Calculated properties

r²SCAN+rVV10 gives tetragonal Cu2BeGeTe4 in #82 a m_e* (∥ ab) of 0.22 m_e and an electron effective mass along [001] of 0.21 m_e.
r²SCAN+rVV10 predicts that monoclinic C18H16Br2N4 in #14 has a conduction-band effective mass at 2° from the a axis of 2.6 m_e and a conduction-band effective mass along b of 4.0 m_e.
r²SCAN+rVV10 predicts that rhombohedral TlAc2US6 in #146 has a m_e* (∥ ab) of 14 m_e and an electron effective mass along [001] of 5.5 m_e.
r²SCAN+rVV10 gives orthorhombic silicon monosulfide in #36 an electron effective mass along [001] of 0.14 m_e, an electron effective mass along a of 0.58 m_e and a conduction-band effective mass along b of 2.7 m_e.
r²SCAN+U gives monoclinic Ba3Mn2NbO9 in #12 a conduction-band effective mass along b of 0.59 m_e, an electron effective mass along an axis tilted 21 degrees from [101] of 0.98 m_e and an electron effective mass along [10−1] of 11 m_e.
r2SCAN predicts that monoclinic NaGeOsO5 in #15 has an electron effective mass along a direction 2° from [001] of 0.70 m_e, a conduction-band effective mass along b of 5.2 m_e and an electron mass in a direction 2° away from the perpendicular to the b–c plane of 9.7 m_e.
r2SCAN gives monoclinic Cu2ZrTe2S in #12 a conduction-band effective mass along b of 0.46 m_e, a conduction-band effective mass at 4° from the a axis of 1.1 m_e and a m_e* at 4° from the ab-plane normal of 3.5 m_e.
r2SCAN gives YAB (YAB) in #155 a m_e* (∥ ab) of 9.5 m_e and an electron effective mass along [001] of 1.9 m_e.
r²SCAN+U gives ZnMn(CO3)2 in R-3 a m_e* (∥ ab) of 0.79 m_e and an electron effective mass along [001] of 4.3 m_e.
r²SCAN+rVV10 predicts that Bi2AlSe4Br in C2/m has a conduction-band effective mass along b of 0.20 m_e, a conduction-band effective mass at 13° from the a axis of 0.35 m_e and a m_e* at 13° from the ab-plane normal of 0.58 m_e.
r²SCAN+rVV10 predicts that C13H14O4 in P-1 has an electron effective mass along a direction 3° from [001] of 26 m_e.
r2SCAN gives monoclinic TlCuAlF6 in #5 an electron mass in a direction 7° away from the perpendicular to the b–c plane of 11 m_e and an electron effective mass along a direction 7° from [001] of 36 m_e.